First-principles data

rhombohedral lanthanum aluminate (R-3c), hafnium–nitrogen defect pair (Hf(Al)–N(O)), energetically preferred configuration in each charge state by DD-r²SCAN (remark: rough, as the host's stress is far from linear; not checked against measurements) -> relaxation volume (charge 0) 18.2 Å³, slope of the formation energy with tensile biaxial strain in the (001) plane (charge 0) -391 meV/%, slope of the formation energy with tensile strain under uniaxial stress along [100] (charge 0, minimum over orientations) -126 meV/%, slope of the formation energy with tensile strain under uniaxial stress along [100] (charge 0, maximum over orientations) -25 meV/%